Compound	Case	Functional	Remark	Result
a-SiO₂ (4.1 OH/nm²)	reaction [C5H12O2Si]H* + RuO4 → [C5H12O2Si]ORuO2(OH)* at a full inhibitor layer of trimethoxy(propyl)silane (bound by Si(nPr)(OMe)3 + H* → SiC5H13O2* + CH4O; 2.8 per nm²), 1.45 nm² periodic slab model	optB88-vdW//r2SCAN+rVV10	not checked against measurements; an unconfirmed saddle; one patch of a glass that a learned potential made; the slab has a lower form	transition-state energy (relative to the separated reactants) 0.43 eV; activation barrier (from the adsorbed state) 0.88 eV
a-Al₂O₃ (7.2 OH/nm²)	reaction O-H* + Mo(MeCp)(CO)2(NO) → O-Mo(CO)2(NO)* + MeCpH (Mo(MeCp)(CO)2(NO) = dicarbonyl(methylcyclopentadienyl)(nitrosyl)molybdenum) at a full inhibitor layer of (dimethylamino)trimethylsilane (bound by SiMe3(NMe2) + H* → SiC3H9* + C2H7N; 2.7 per nm²), less one molecule per cell,, 1.11 nm² periodic slab model	HSE06-D3(BJ)//r2SCAN+rVV10	not checked against measurements; an unconfirmed saddle; one patch of a glass that a learned potential made; the slab has a lower form	transition-state energy (relative to the separated reactants) 0.74 eV; activation barrier (from the adsorbed state) 1.66 eV; shift of the transition-state energy by the inhibitor (inhibited less uninhibited surface, each at its best site) 0.53 eV
hydrogenated amorphous Si network (H₁₂Si₁₀₈) in which 10% of the atoms are H	reaction Si-H + HF → Si-F + H2 of one molecule with one Si-H bond, at one 1.49 Å bond picked for a low transition state, with the attacked Si bonded to H at 1.49, H at 1.49, Si at 2.30 and Si at 2.30 Å, and the leaving H to Si at 1.49 Å, the 2nd of 2 such	r2SCAN+rVV10	barely checked against measurements; a learned potential made the glass; other bonds change too; some cells of the glass have a lower form; probably about 0.2 eV too low, to judge by coupled cluster on molecules; the highest of 2 saddles	transition-state energy (relative to the free gas and the empty glass) 1.04 eV
organosilicate glass (SiCOH) with one methyl group to each Si (modelled as Si22C22O33H66)	reaction Si-CH3 + HF → Si-F + CH4 of one molecule with one Si-CH3 bond, at one 1.84 Å bond picked as typical, with the attacked Si bonded to 3 O and 1 C, and the leaving C to 3 H and 1 Si at angles of 109°, 111° and 113° to the bond	r2SCAN on r2SCAN+rVV10 geometries	barely checked against measurements; the glass is a bond-switching model; probably about 0.2 eV too low, to judge by coupled cluster on molecules	transition-state energy (relative to the free gas and the empty glass) 1.54 eV; activation barrier (from the molecule's lowest state beside the bond) 1.87 eV
a-Si₃N₄ with 4.3 NH₂/nm² and 4.3 NH/nm²	reaction [C5H9O2]* + Mo(CO)6 → [C5H9O2]Mo(CO)5* + CO at a full inhibitor layer of pivalic acid (bound by tBuCOOH + NH2* → C5H9O2* + NH3; 3.4 per nm²), less one molecule per cell,, 1.16 nm² periodic slab model	r2SCAN+rVV10	not checked against measurements; its edge-sharing tetrahedra may be unusually reactive; one patch of a glass that a learned potential made; the slab has a lower form	transition-state energy (relative to the separated reactants) 0.80 eV; activation barrier (from the adsorbed state) 1.38 eV; reaction energy (from the separated reactants to the adsorbed products) 0.42 eV; reaction energy (from the separated reactants to the separated products) 0.43 eV
a-Si₂N₂O surface with 1.7 NH₂ nm⁻², 3.4 OH nm⁻² and 3.4 NH nm⁻²	reaction O-H* + Ru(tmm)(CO)3 → O-Ru(CO)3(tmm·H)* (Ru(tmm)(CO)3 = tricarbonyl(trimethylenemethane)ruthenium) at a full inhibitor layer of (dimethylamino)trimethylsilane (bound by SiMe3(NMe2) + H* → SiC3H9* + C2H7N; 2.5 per nm²), less one molecule per cell,, 1.18 nm² periodic slab model	optB88-vdW//r2SCAN+rVV10	not checked against measurements; its edge-sharing tetrahedra may be unusually reactive; one patch of a glass that a learned potential made; the slab has a lower form	transition-state energy (relative to the separated reactants) 1.46 eV; activation barrier (from the adsorbed state) 2.25 eV; shift of the transition-state energy by the inhibitor (inhibited less uninhibited surface, each at its best site) 1.35 eV; reaction energy (from the separated reactants to the adsorbed products) 0.37 eV
bare tungsten(110)	reaction [C8H18O3P]H* + HfCp(NMe2)3 → [C8H18O3P]Hf(C5H5)(NMe2)2* + HNMe2 (HfCp(NMe2)3 = (cyclopentadienyl)tris(dimethylamido)hafnium) at a full inhibitor layer of octylphosphonic acid (bound by OctPO3H2 → PC8H18O3* + ½ H2; 5.4 per nm²), 1.48 nm² periodic slab model	r2SCAN+rVV10	not checked against measurements; from a constrained structure, not a true saddle	transition-state energy (relative to the separated reactants) 8.98 eV; activation barrier (from the adsorbed state) 9.55 eV
glassy MgAl₂O₄	reaction Al-O + H2O → Al-OH + H-O of one molecule with one Al-O bond, site-averaged over 2 representative bonds	r2SCAN on r2SCAN+rVV10 geometries	barely checked against measurements; a learned potential made the glass; probably about 0.2 eV too low, to judge by coupled cluster on molecules; the search is unsure in glasses with a metal; many such bonds gave no path; the molecule may have easier ways to react; at some sites the attacked bond doesn't fully break; at some sites a higher saddle may lie on the way	transition-state energy (relative to the free gas and the empty glass) 1.96 eV
bare Co(0001)	reaction [C4H9S]* + MoO2Cl2 → Cl* + [C4H9S]MoO2Cl at a full inhibitor layer of butanethiol (bound by BuSH → C4H9S* + ½ H2; 6.1 per nm²), 1.47 nm² cell	optB88-vdW//r2SCAN+rVV10	not checked against measurements; from a constrained structure, not a true saddle; the top may be a constrained point on the way into the layer	transition-state energy (relative to the separated reactants) 2.12 eV
bare copper(111)	reaction HfCl4 → HfCl3* + Cl* at a full inhibitor layer of iodoethane (bound by EtI → C2H5* + I*; 2.7 per nm²), less one molecule per cell,, 1.48 nm² periodic slab model	r2SCAN+rVV10	not checked against measurements	transition-state energy (relative to the separated reactants) -1.14 eV; activation barrier (from the adsorbed state) 0.23 eV; shift of the transition-state energy by the inhibitor (inhibited less uninhibited surface, each at its best site) -0.03 eV; reaction energy (from the separated reactants to the adsorbed products) -1.23 eV
OSG network (SiCOH) of composition Si₃₂C₁₆O₄₈H₃₂ whose bridging units are 25% CH₂	reaction Si-O + NH3 → Si-NH2 + H-O of one molecule with one Si-O bond, single 1.62 Å bond picked for low TS energy, attacked Si 4-fold coordinated by O, leaving O 2-fold coordinated by Si, bond angle at that O 135°	PBE0-D3(BJ) on r2SCAN+rVV10 geometries	barely checked against measurements; the glass is a bond-switching model; probably about 0.2 eV too low, to judge by coupled cluster on molecules	transition-state energy (relative to the free gas and the empty glass) 1.18 eV; activation barrier (from the molecule's lowest state beside the bond) 1.37 eV
glassy Al₃O₃N	reaction Al-N + H2O → Al-OH + H-N of one molecule with one Al-N bond, site-averaged over 2 representative bonds	r2SCAN+rVV10	barely checked against measurements; a learned potential made the glass; probably about 0.2 eV too low, to judge by coupled cluster on molecules; the search is unsure in glasses with a metal; many such bonds gave no path; the molecule may have easier ways to react; at some sites the attacked bond doesn't fully break; at some sites a higher saddle may lie on the way	transition-state energy (relative to the free gas and the empty glass) 1.66 eV
bare ruthenium(0001)	reaction HfCpCl3 → C5H4Cl3Hf* + H* (by C-H scission; HfCpCl3 = trichloro(cyclopentadienyl)hafnium), 1.01 nm² periodic slab model	r2SCAN+rVV10	this method missed its lab check on barriers	transition-state energy (relative to the separated reactants) -2.52 eV
Cu₂O(100) with 5.6 bridging OH/nm² (model of native copper oxide)	reaction Ru(EtCp)2 → C14H17Ru* + H* (by C-H scission; Ru(EtCp)2 = bis(ethylcyclopentadienyl)ruthenium) at a full inhibitor layer of acetic acid (bound by AcOH + OH* → C2H3O2* + H2O; 5.6 per nm²), 1.43 nm² periodic slab model	rev-vdW-DF2//r2SCAN+rVV10	not checked against measurements; a higher saddle may lie on the way; other bonds change too	transition-state energy (relative to the separated reactants) 2.56 eV; activation barrier (from the adsorbed state) 3.11 eV; shift of the transition-state energy by the inhibitor (inhibited less uninhibited surface, each at its best site) 1.86 eV
bare (100) face of TiN	reaction Ru(tmm)(CO)3 → Ru(tmm)(CO)2* + CO* (Ru(tmm)(CO)3 = tricarbonyl(trimethylenemethane)ruthenium) at a full inhibitor layer of N,N-dimethylaniline (bound by PhNMe2 → C8H10N* + ½ H2; 2.2 per nm²), less one molecule per cell,, 1.78 nm² periodic slab model	r2SCAN+rVV10	not checked against measurements; its electronic state is in doubt	transition-state energy (relative to the separated reactants) -0.71 eV; activation barrier (from the adsorbed state) 0.34 eV; shift of the transition-state energy by the inhibitor (inhibited less uninhibited surface, each at its best site) 0.06 eV; reaction energy (from the separated reactants to the adsorbed products) -1.05 eV
glassy phosphosilicate network of composition Si₃₂P₄O₇₄ with 0.125 P atoms per Si	reaction P=O + HF → P(F)-OH of one molecule with one P=O bond, site-averaged over 3 representative bonds	PBE0-D3(BJ) on r2SCAN+rVV10 geometries	barely checked against measurements; the glass is a bond-switching model; probably about 0.2 eV too low, to judge by coupled cluster on molecules	transition-state energy (relative to the free gas and the empty glass) 0.70 eV; activation barrier (from the molecule's lowest state beside the bond) 1.32 eV
amorphous HfO2 with 6.7 OH per nm²	reaction O-[C3H9Si]* + HfI4 → O-HfI3* + [C3H9Si]I at a full inhibitor layer of (dimethylamino)trimethylsilane (bound by SiMe3(NMe2) + H* → SiC3H9* + C2H7N; 2.5 per nm²), less one molecule per cell,, 1.19 nm² cell	HSE06-D3(BJ)//r2SCAN+rVV10	not checked against measurements; one patch of a glass that a learned potential made	transition-state energy (relative to the separated reactants) -0.44 eV; activation barrier (from the adsorbed state) 1.53 eV; reaction energy (from the separated reactants to the adsorbed products) -1.60 eV; reaction energy (from the separated reactants to the separated products) -0.91 eV
hydroxylated monoclinic ZrO₂(1̄11) facet bearing 4.5 bridging OH groups per square nanometer	reaction O-H* + Zr(NMe2)4 → O-Zr(NMe2)3* + HNMe2 (Zr(NMe2)4 = tetrakis(dimethylamido)zirconium) at a full inhibitor layer of bis(dimethylamino)dimethylsilane (bound by SiMe2(NMe2)2 + H* → SiC4H12N* + C2H7N; 2.3 per nm²), less one molecule per cell,, 1.33 nm² periodic slab model	ωB97M-V//r2SCAN+rVV10	not checked against measurements	transition-state energy (relative to the separated reactants) -1.86 eV; activation barrier (from the adsorbed state) 0.51 eV; shift of the transition-state energy by the inhibitor (inhibited less uninhibited surface, each at its best site) 0.85 eV; reaction energy (from the separated reactants to the adsorbed products) -2.59 eV; reaction energy (from the separated reactants to the separated products) -2.84 eV
p-OSG (SiCOH) with 2 CH3 per 3 Si (cell composition Si₂₇C₁₈O₄₅H₅₄)	reaction Si-O + HF → Si-F + H-O of one molecule with one Si-O bond, lowest value found among bonds of this type	r2SCAN on r2SCAN+rVV10 geometries	barely checked against measurements; the glass is a bond-switching model; probably about 0.2 eV too low, to judge by coupled cluster on molecules	transition-state energy (relative to the free gas and the empty glass) 0.74 eV
bare molybdenum(110)	reaction MoO2Cl2 → MoOCl2* + O* at a full inhibitor layer of 1-hexyne (bound by BuCCH → C6H9* + ½ H2; 5.9 per nm²), 1.54 nm² periodic slab model	r2SCAN+rVV10	not checked against measurements; from a constrained structure, not a true saddle; the inhibitors move aside, over an unknown barrier; the top may be a constrained point on the way into the layer	transition-state energy (relative to the separated reactants) 1.95 eV; shift of the transition-state energy by the inhibitor (inhibited less uninhibited surface, each at its best site) 7.11 eV